Crystal	Space group	System	Method	Remark	Result
cubic Al₃Sc	Pm-3m	L12 structure, confined uniaxial strain perpendicular to (100), laterally clamped cell	r2SCAN	not checked against measurements; approximate; only a few wavevectors were tested	Cauchy stress at the first lattice instability (soft-phonon type) 16.0 GPa; engineering strain at which the crystal first becomes unstable in tension 13.2 %
Cl substituting for Mo at the coincidence interface of tetragonal MoSi₂(110) with Ta-terminated WC-type TaN(0001)	-	substitutional at the Mo site under greatest compression, 0.71 nm² per solute, 4:9 supercell matching, rotation 0.1°, in-plane strain in TaN of 2.8% and 2.5%	r2SCAN	not checked against measurements; an idealized interface, with no sites tried inside the TaN	energy change on moving the solute from a substitutional site in bulk MoSi₂ to the segregation site -0.42 eV
the gas-phase ion-pair formation e⁻ + TaCl3Br2 → TaCl3Br⁺ + Br⁻ + e⁻	-	-	CCSD(T)//ωB97X-D3(BJ)	not checked against measurements	thermochemical threshold E_th(0 K) 6.70 eV
4H-SiC	-	defect pair of Sc incorporated on the Si sublattice and Mg incorporated on the Si sublattice, charge-state-specific ground-state geometry	r2SCAN	the spin is unsure; not checked against measurements	trap level E_t − E_v (−1/0) 0.40 eV; shift per unit pressure of the (0/-1) defect level measured from the valence band edge, E_T − E_V -1 meV/GPa; pressure dependence of the (0/-1) level depth below E_C, d(E_C − E_T)/dP 3 meV/GPa
the reaction Ni(CO)4* → Ni(CO)3* + CO* on Ni/Si-terminated NiSi(111) precovered with 5.2 Cl per nm²	-	1.16 nm² cell	harmonic transition-state theory on RPBE//rev-vdW-DF2	the barrier may be far too high, as the path may not begin at the reactant's lowest pose; the layer rearranges into a higher form than its reference, and a lower one may exist; the search may have missed a lower arrangement of the layer; the barrier may be far too high, as the top wasn't joined to the reactant; no saddle, as the path falls straight to the products; may be too fast, as any rise to the separated fragments isn't counted	log₁₀ of the reaction probability per gas-surface collision at 300 °C, without blocking by the layer -25.2
Si-doped AlAs (F-43m, 6.8×10²⁰ cm⁻³, 3.12% of As sites substituted)	-	periodic charge-neutral doping, pristine r2SCAN lattice constants, SOC not included	LAK on r2SCAN geometries	not checked against measurements	Fermi energy below the valence band edge for jellium doping of the pure host to the same hole density 0.146 eV
hydroxylated m-HfO₂(001) slab with 7.6 bridge-bonded OH per nm² of surface	-	surface Hf atom (bonded to 6 O, and to F of the adsorbate; 1.5 Å below the adsorbate-free surface's top heavy atom) beside reacted MoF6 (split into F5MoO (with O from the slab, on Hf) and F (on Hf)), coverage 0.95 × 10¹⁴ cm⁻²	PBEsol ΔSCF on r2SCAN+rVV10 geometries	its lab check passed, but had no case like this; its calibration, in a metal, may not carry over; other products may be lower; less sure for a transition metal in a compound	Hf 4f7/2 core ionization energy (relative to the vacuum level of the surface with no adsorbate, calibrated using one experimental peak) 21.53 eV
gaseous ZrCl3(hfac)	-	name: trichloro(hexafluoroacetylacetonato)zirconium	ωB97X-D3(BJ)	-	shortest central atom–ligand distance d(Zr–Cl) 2.324 Å; longest center-to-ligand Zr–Cl distance 2.337 Å; shortest central atom–ligand distance d(Zr–O) 2.094 Å; longest center-to-ligand Zr–O distance 2.200 Å; smallest angle subtended at zirconium by two bonded chlorine atoms 101 degrees; maximum Cl–Zr–Cl valence angle 115 degrees
zinc-blende InP	F-43m	defect pair of a P vacancy defect and Cd incorporated on the In sublattice, charge +2, atom: Cd with 3 P at 2.48 Å, part of the defect	PBEsol ΔSCF on r2SCAN geometries	such values missed their lab check, which had only other elements; one k-point can split like atoms by about 0.3 eV	Cd 3d XPS chemical shift vs. Cd on the In site (q = -1) 1.20 eV
the first transition state in the aqueous cleavage of the Si-N bond of Si(OH)F2-NHSiH3 (a cluster model of silicon nitride) by HF2⁻ with NH4⁺	-	3 further explicit waters, etchant at 1 mol/L, its parts already together, associative path; at this point: Si-F forms	B3LYP-D4/C-PCM	-	interatomic distance r(Si-N) for the bond to the departing group 1.696 Å; imaginary-mode frequency ν_i (magnitude) 165 cm-1; r(Si–F, forming) 2.280 Å; bond angle between the attacking and departing groups 79 degrees
reaction of adsorbed ZrF₄ with adsorbed AlI₂ to adsorbed AlFI₂ and adsorbed ZrF₃ on Al-terminated D0₂₃-ZrAl₃(110)	-	-	harmonic transition-state theory on optB88-vdW//rev-vdW-DF2	the same calculation in rev-vdW-DF2 missed its lab check on barriers	log10(k_f/s⁻¹) at 200 °C, per site at unit coverages 4.6; log10(k_f/s⁻¹) at 300 °C, per site at unit coverages 6.2; log10(k_f/s⁻¹) at 400 °C, per site at unit coverages 7.3; lg(k_rev/s⁻¹) at 300 °C, site-normalised, unit coverages 10.3
amorphous gallium-zinc oxide (5:1 Ga:Zn)	-	O atom (bonded to 3 Ga; 2.90 Å from the defect) at an O vacancy with one H 2.2 Å away (charge -1; as H on metal; the missing O was bonded to 2 Ga and 1 Zn; the metals nearest to the vacant site are Ga at 1.4 Å, Ga at 1.6 Å, Zn at 2.4 Å, Ga at 2.7 Å and Zn at 3.1 Å)	r2SCAN	not checked against measurements; a learned potential made the glass; metals trap two of the electrons; without the cell's charged background, about 0.2 eV higher per unit of positive charge; with the core hole its sign may differ	initial-state O 1s core-level binding energy shift relative to the O average in the defect-free film 0.12 eV; change in the atom's initial-state O 1s binding energy on introducing the defect 0.01 eV
COOH on N(CH₃)₂/Mo(321) at a precoverage of 3.6 N(CH₃)₂/nm²	-	1.11 nm² surface supercell	rev-vdW-DF2	-	net Bader charge of the adsorbate -0.93 e; adsorbate-induced work function change 0.18 eV; highest-frequency harmonic mode of the adsorbate 3459 cm-1
wurtzite AlN	-	Se incorporated on the N sublattice, charge state -1	HSE06 (partly with r2SCAN force constants) + T-matrix	not checked against measurements; the defect's scattering is probably a little low; a charged defect's resonance can depend on the cell's size	lowest resonant phonon-scattering frequency, sharp or broad, from the scattering phase shifts 4.3 THz
near-interfacial H_i defect in an a-HfO₂/a-Al₂O₃ stack	-	depth of 1.1 Å in amorphous Al₂O₃ from interface 1, 1 O neighbor(s) in charge state +1, 1 Al and 1 Hf neighbor(s) in charge state -1	HSE06	one site in one model; its depth differs with its charge; this method missed its lab check	defect effective U parameter centered on charge state 0 -3.51 eV
otherwise unpassivated InAs(110) surface	-	reaction PH3(g) + CH3* → PH2* + CH4(g) (exchange with a surface group; the molecule's H atom bonds to the surface group's C atom, and the rest of the molecule stays on the surface) at a surface In atom, with an H-terminated As neighbour, 1.57 nm² supercell	r2SCAN+rVV10	not checked against measurements	E_a from the adsorbed state 1.02 eV; transition state energy with respect to the isolated reactants 0.26 eV; E_a,rev (from adsorbed products) 1.41 eV
first transition state in the aqueous oxidation of the Si-H bond of SiF3-H by H2O2 with HF	-	3 further explicit waters, etchant at 1 mol/L, its parts already together, multistep oxidation; at this point: Si-O forms and H transfer	B3LYP-D4/C-PCM	-	interatomic distance r(Si-H) for the bond to the departing group 1.456 Å; imaginary-mode frequency ν_i (magnitude) 93 cm-1; r(Si–O, forming) 2.105 Å; bond angle between the attacking and departing groups 82 degrees
Al-N hydrolysis step in acidic wet etching of AlN (modeled by the Al(OH)₂(H₂O)-NH₂ cluster) with aqueous H₃O⁺	-	extra explicit H2O: 3, etchant: 1 mol/L, reaction type: hydrolysis	PBE0-D3(BJ)/SMD//B3LYP-D4	this method missed its lab check; the metal has fewer neighbors than in many solids, so may react far more easily than its film; the metal may hold too few waters; ωB97M-V's barriers on metals are below measured ones	Gibbs energy of activation at 25 °C taken as the largest increase from the reactants or any preceding minimum 37.1 kJ mol⁻¹; log10 of the Eyring rate constant per bond (s⁻¹) at 25 °C and 1 M etchant 6.3
In-Ga-Zn oxide (amorphous, 1:4:1 metal atomic ratio)	-	O atom (bonded to 2 Ga and 1 Zn; 2.85 Å from the defect) at an O vacancy (charge +2; the missing O was bonded to 2 Ga and 1 Zn; nearest metals Ga at 2.0 Å, Ga at 2.3 Å, Ga at 2.6 Å, Zn at 2.7 Å and In at 3.4 Å)	LAK on r2SCAN geometries	such values missed their lab check; a learned potential made the glass; includes a lasting rearrangement of the glass	¹⁷O C_Q 5.02 MHz
gaseous SrO	-	name: strontium monoxide	binary-encounter-Bethe (BEB) theory on Hartree-Fock orbitals with an ωB97M-V threshold	not checked against measurements	total electron ionization cross section at 8 eV 0.959 Å²
In-Ga-Zn oxide (amorphous, 2:1:2 metal atomic ratio)	-	Zn atom (bonded to 4 O at 1.87 to 2.17 Å), defect-free, melt-quenched sample 6	r2SCAN	such values missed their lab check; a learned potential made the glass	⁶⁷Zn quadrupole coupling constant (C_Q) 33.3 MHz; EFG asymmetry parameter η 0.46
cation–anion codoped Pca2₁ ZrO₂ (Ta on 6.25% of cation sites, N on 3.12% of anion sites)	-	fully relaxed, single Zr₃₀Ta₂O₆₂N₂ SQS	r2SCAN+rVV10	-	average anion off-centering along the polar direction, relative to the fluorite sites 0.283 Å
reaction Ru(Me-amd)2(CO)2* → Ru(Me-amd)(CO)2* + Me-amd* on Ru(0001) precovered with 1.9 Me-amd per nm²	-	1.59 nm² cell, Me-amd: N,N'-dimethylacetamidinate	rev-vdW-DF2	this method missed its lab check on clean surfaces' barriers; the clean surface was searched harder than the layer; it binds differently on the clean surface	ΔΔE_TS (covered − clean, each vs. gas phase) 1.38 eV
the gas-phase protolysis Nb(NH2)3Cl2 + NH3 → Nb(NH2)4Cl + HCl	-	-	CCSD(T)//ωB97X-D3(BJ)	the same calculation in ωB97M-V missed its lab check on transition metals' reaction enthalpies	molar reaction enthalpy Δ_rH at T = 298 K 62.1 kJ mol⁻¹